Relaxed structures from a DFT study of atomic H adsorbed on Rh(111) precovered with 9.9 F per nm²

They can include metastable forms and reference structures, such as a clean host or a free molecule. Learned potentials proposed many of the starting structures, and made any amorphous part.

A slab (F10HRh64), relaxed in rev-vdW-DF2 with the first 32 atoms held:
75
Lattice="10.7803 0 0 -5.3901 9.336 0 0 0 22.5" pbc="T T F"
Rh 0 1.556 6
Rh 2.695 1.556 6
Rh 5.39 1.556 6
Rh 8.085 1.556 6
Rh -1.347 3.89 6
Rh 1.347 3.89 6
Rh 4.043 3.89 6
Rh 6.738 3.89 6
Rh -2.695 6.224 6
Rh 0 6.224 6
Rh 2.695 6.224 6
Rh 5.39 6.224 6
Rh -4.043 8.558 6
Rh -1.348 8.558 6
Rh 1.348 8.558 6
Rh 4.043 8.558 6
Rh 1.347 0.778 8.2
Rh 4.043 0.778 8.2
Rh 6.738 0.778 8.2
Rh 9.433 0.778 8.2
Rh 0 3.112 8.2
Rh 2.695 3.112 8.2
Rh 5.39 3.112 8.2
Rh 8.085 3.112 8.2
Rh -1.347 5.446 8.2
Rh 1.347 5.446 8.2
Rh 4.043 5.446 8.2
Rh 6.738 5.446 8.2
Rh -2.695 7.78 8.2
Rh 0 7.78 8.2
Rh 2.695 7.78 8.2
Rh 5.39 7.78 8.2
Rh 9.424 2.337 10.34
Rh 1.352 7.007 10.349
Rh 5.387 9.333 10.346
Rh 2.704 0.004 10.398
Rh 5.396 0.007 10.354
Rh 1.331 2.328 10.393
Rh 4.027 2.323 10.387
Rh 6.734 2.321 10.382
Rh -2.692 4.675 10.391
Rh 0.003 4.677 10.404
Rh 2.678 4.664 10.385
Rh 5.384 4.665 10.444
Rh -4.04 7.006 10.392
Rh -1.354 7.001 10.352
Rh 4.031 7.011 10.386
Rh 8.09 0.005 10.454
Rh -0.022 1.548 12.482
Rh 5.383 1.542 12.532
Rh -1.332 3.932 12.527
Rh -2.696 6.227 12.537
Rh -0.009 6.241 12.509
Rh 2.678 6.228 12.523
Rh -4.003 8.556 12.52
Rh -1.339 8.551 12.503
Rh 1.343 8.561 12.538
Rh 2.706 1.507 12.571
Rh 8.035 1.563 12.559
Rh 1.314 3.929 12.568
Rh 4.028 3.886 12.554
Rh 6.738 3.889 12.567
Rh 5.389 6.229 12.577
Rh 4.02 8.513 12.566
H 5.372 4.658 13.526
F 9.598 0.871 14.1
F 2.79 3.186 14.109
F 0.001 7.801 14.078
F 1.927 0.342 14.2
F 7.736 2.994 14.162
F -0.068 3.842 14.2
F 5.072 7.515 14.174
F 5.257 1.419 14.437
F 2.472 6.211 14.426
F -2.606 6.293 14.445

A slab (F10HRh64), relaxed in rev-vdW-DF2 with the first 32 atoms held:
75
Lattice="10.7803 0 0 -5.3901 9.336 0 0 0 22.5" pbc="T T F"
Rh 0 1.556 6
Rh 2.695 1.556 6
Rh 5.39 1.556 6
Rh 8.085 1.556 6
Rh -1.347 3.89 6
Rh 1.347 3.89 6
Rh 4.043 3.89 6
Rh 6.738 3.89 6
Rh -2.695 6.224 6
Rh 0 6.224 6
Rh 2.695 6.224 6
Rh 5.39 6.224 6
Rh -4.043 8.558 6
Rh -1.348 8.558 6
Rh 1.348 8.558 6
Rh 4.043 8.558 6
Rh 1.347 0.778 8.2
Rh 4.043 0.778 8.2
Rh 6.738 0.778 8.2
Rh 9.433 0.778 8.2
Rh 0 3.112 8.2
Rh 2.695 3.112 8.2
Rh 5.39 3.112 8.2
Rh 8.085 3.112 8.2
Rh -1.347 5.446 8.2
Rh 1.347 5.446 8.2
Rh 4.043 5.446 8.2
Rh 6.738 5.446 8.2
Rh -2.695 7.78 8.2
Rh 0 7.78 8.2
Rh 2.695 7.78 8.2
Rh 5.39 7.78 8.2
Rh 5.384 0.004 10.332
Rh 6.728 2.337 10.324
Rh 2.699 0.021 10.407
Rh 8.086 0.029 10.386
Rh -1.334 2.327 10.366
Rh 1.357 2.365 10.367
Rh 5.399 4.636 10.384
Rh -2.674 4.673 10.387
Rh 0.022 4.696 10.398
Rh 2.698 4.694 10.397
Rh -1.338 6.995 10.356
Rh 1.357 7.035 10.377
Rh 4.029 6.996 10.362
Rh 6.717 7.017 10.382
Rh 0.01 0.011 10.458
Rh 4.032 2.342 10.451
Rh 5.386 1.514 12.534
Rh 8.052 1.592 12.546
Rh -1.357 3.93 12.512
Rh 1.357 3.892 12.506
Rh 6.769 3.86 12.502
Rh -2.722 6.189 12.524
Rh 5.407 6.188 12.496
Rh -1.356 8.537 12.505
Rh 1.315 8.589 12.5
Rh 2.737 1.503 12.556
Rh -0.028 1.573 12.572
Rh 4.146 3.894 12.6
Rh -0.067 6.252 12.574
Rh 2.722 6.27 12.551
Rh -4.074 8.449 12.59
Rh 4.023 8.538 12.573
H 9.4 0.745 13.477
F 1.492 0.655 14.113
F 2.861 3.023 14.1
F -0.279 3.096 14.139
F 1.38 5.473 14.079
F 6.209 0.52 14.174
F 7.519 2.985 14.2
F 4.807 5.165 14.207
F -3.375 7.183 14.218
F -0.626 7.509 14.181
F 3.293 7.596 14.228

A slab (F10HRh64), relaxed in rev-vdW-DF2 with the first 32 atoms held:
75
Lattice="10.7803 0 0 -5.3901 9.336 0 0 0 22.5" pbc="T T F"
Rh 0 1.556 6
Rh 2.695 1.556 6
Rh 5.39 1.556 6
Rh 8.085 1.556 6
Rh -1.347 3.89 6
Rh 1.347 3.89 6
Rh 4.043 3.89 6
Rh 6.738 3.89 6
Rh -2.695 6.224 6
Rh 0 6.224 6
Rh 2.695 6.224 6
Rh 5.39 6.224 6
Rh -4.043 8.558 6
Rh -1.348 8.558 6
Rh 1.348 8.558 6
Rh 4.043 8.558 6
Rh 1.347 0.778 8.2
Rh 4.043 0.778 8.2
Rh 6.738 0.778 8.2
Rh 9.433 0.778 8.2
Rh 0 3.112 8.2
Rh 2.695 3.112 8.2
Rh 5.39 3.112 8.2
Rh 8.085 3.112 8.2
Rh -1.347 5.446 8.2
Rh 1.347 5.446 8.2
Rh 4.043 5.446 8.2
Rh 6.738 5.446 8.2
Rh -2.695 7.78 8.2
Rh 0 7.78 8.2
Rh 2.695 7.78 8.2
Rh 5.39 7.78 8.2
Rh 0 0.003 10.447
Rh 2.693 0.008 10.375
Rh 5.399 0.009 10.399
Rh 8.091 0.011 10.356
Rh 1.35 2.332 10.368
Rh 4.044 2.338 10.395
Rh 6.728 2.331 10.383
Rh 9.419 2.333 10.359
Rh 0 4.67 10.381
Rh 2.695 4.671 10.415
Rh 5.382 4.665 10.382
Rh 8.082 4.67 10.443
Rh -1.351 7.009 10.382
Rh 1.345 7.002 10.356
Rh 4.047 7.006 10.355
Rh 6.727 6.995 10.361
Rh 2.675 1.546 12.514
Rh 8.085 1.564 12.53
Rh -1.369 3.895 12.533
Rh 1.36 3.92 12.545
Rh 6.755 3.903 12.535
Rh -0.018 6.221 12.526
Rh 2.691 6.242 12.511
Rh 5.391 6.222 12.518
Rh -1.308 8.566 12.524
Rh 1.363 8.557 12.496
Rh 5.41 1.508 12.578
Rh -0.014 1.564 12.57
Rh 4.011 3.93 12.579
Rh -2.706 6.218 12.551
Rh -4.036 8.535 12.581
Rh 4.039 8.564 12.565
H -5.376 9.334 13.536
F -0.235 3.061 14.115
F 5.5 3.207 14.082
F 2.686 7.81 14.09
F 4.966 0.142 14.194
F 2.663 4.324 14.186
F -2.994 7.529 14.156
F 2.569 1.53 14.412
F 7.99 1.522 14.438
F 5.225 6.189 14.422
F 0.037 6.258 14.432

A slab (F10HRh64), relaxed in rev-vdW-DF2 with the first 32 atoms held:
75
Lattice="10.7803 0 0 -5.3901 9.336 0 0 0 22.5" pbc="T T F"
Rh 0 1.556 6
Rh 2.695 1.556 6
Rh 5.39 1.556 6
Rh 8.085 1.556 6
Rh -1.347 3.89 6
Rh 1.347 3.89 6
Rh 4.043 3.89 6
Rh 6.738 3.89 6
Rh -2.695 6.224 6
Rh 0 6.224 6
Rh 2.695 6.224 6
Rh 5.39 6.224 6
Rh -4.043 8.558 6
Rh -1.348 8.558 6
Rh 1.348 8.558 6
Rh 4.043 8.558 6
Rh 1.347 0.778 8.2
Rh 4.043 0.778 8.2
Rh 6.738 0.778 8.2
Rh 9.433 0.778 8.2
Rh 0 3.112 8.2
Rh 2.695 3.112 8.2
Rh 5.39 3.112 8.2
Rh 8.085 3.112 8.2
Rh -1.347 5.446 8.2
Rh 1.347 5.446 8.2
Rh 4.043 5.446 8.2
Rh 6.738 5.446 8.2
Rh -2.695 7.78 8.2
Rh 0 7.78 8.2
Rh 2.695 7.78 8.2
Rh 5.39 7.78 8.2
Rh 1.341 2.331 10.331
Rh 4.043 2.34 10.347
Rh 4.056 7.006 10.346
Rh -0.002 0.006 10.446
Rh 2.691 0.026 10.388
Rh 5.39 0.006 10.418
Rh 8.084 0.013 10.352
Rh 6.716 2.346 10.42
Rh 9.413 2.329 10.358
Rh -2.69 4.678 10.43
Rh 0.014 4.67 10.383
Rh 2.704 4.679 10.415
Rh 5.388 4.674 10.387
Rh -4.046 7.008 10.379
Rh -1.366 7.019 10.421
Rh 1.339 7.002 10.352
Rh 8.078 1.542 12.529
Rh 2.666 1.577 12.507
Rh -1.324 3.865 12.509
Rh 1.362 3.904 12.513
Rh 4.035 3.934 12.524
Rh 0.022 6.211 12.536
Rh 2.697 6.223 12.524
Rh 5.371 6.24 12.519
Rh 1.363 8.545 12.499
Rh 5.404 1.516 12.57
Rh -0.024 1.562 12.579
Rh 6.787 3.901 12.577
Rh -2.666 6.195 12.583
Rh -4.055 8.58 12.579
Rh -1.314 8.569 12.553
Rh 4.039 8.558 12.557
H 0.02 0.005 13.559
F 2.481 2.88 14.135
F -0.341 2.969 14.148
F 5.33 3.181 14.066
F -2.845 7.802 14.117
F 2.636 7.754 14.085
F 4.721 0.364 14.215
F 7.681 4.91 14.208
F 7.949 1.472 14.434
F 0.023 6.222 14.447
F 5.187 6.263 14.421

A slab (F10HRh64), relaxed in rev-vdW-DF2 with the first 32 atoms held:
75
Lattice="10.7803 0 0 -5.3901 9.336 0 0 0 22.5" pbc="T T F"
Rh 0 1.556 6
Rh 2.695 1.556 6
Rh 5.39 1.556 6
Rh 8.085 1.556 6
Rh -1.347 3.89 6
Rh 1.347 3.89 6
Rh 4.043 3.89 6
Rh 6.738 3.89 6
Rh -2.695 6.224 6
Rh 0 6.224 6
Rh 2.695 6.224 6
Rh 5.39 6.224 6
Rh -4.043 8.558 6
Rh -1.348 8.558 6
Rh 1.348 8.558 6
Rh 4.043 8.558 6
Rh 1.347 0.778 8.2
Rh 4.043 0.778 8.2
Rh 6.738 0.778 8.2
Rh 9.433 0.778 8.2
Rh 0 3.112 8.2
Rh 2.695 3.112 8.2
Rh 5.39 3.112 8.2
Rh 8.085 3.112 8.2
Rh -1.347 5.446 8.2
Rh 1.347 5.446 8.2
Rh 4.043 5.446 8.2
Rh 6.738 5.446 8.2
Rh -2.695 7.78 8.2
Rh 0 7.78 8.2
Rh 2.695 7.78 8.2
Rh 5.39 7.78 8.2
Rh -0.002 0.009 10.375
Rh 2.703 0.009 10.399
Rh 5.396 0.011 10.356
Rh 8.085 0.003 10.447
Rh -1.346 2.332 10.368
Rh 1.349 2.338 10.395
Rh 4.032 2.331 10.383
Rh 6.723 2.333 10.359
Rh -2.696 4.67 10.381
Rh 0.001 4.672 10.414
Rh 2.687 4.665 10.381
Rh 5.387 4.669 10.444
Rh -4.046 7.009 10.382
Rh -1.349 7.003 10.357
Rh 1.352 7.005 10.356
Rh 4.032 6.995 10.361
Rh -0.021 1.547 12.514
Rh 5.39 1.563 12.529
Rh -1.336 3.919 12.543
Rh 4.059 3.903 12.535
Rh 6.716 3.893 12.533
Rh -2.714 6.22 12.526
Rh -0.003 6.242 12.512
Rh 2.696 6.221 12.518
Rh -4.003 8.566 12.524
Rh -1.333 8.557 12.496
Rh 2.714 1.509 12.578
Rh 8.071 1.565 12.571
Rh 1.316 3.93 12.577
Rh 5.379 6.218 12.551
Rh 4.047 8.537 12.581
Rh 1.343 8.564 12.564
H 2.709 9.335 13.537
F 7.843 3.057 14.118
F 2.805 3.205 14.083
F -0.007 7.807 14.091
F 2.271 0.144 14.194
F -0.037 4.335 14.183
F 5.098 7.532 14.155
F -0.121 1.536 14.412
F 5.295 1.518 14.438
F 2.539 6.191 14.423
F -2.66 6.266 14.432
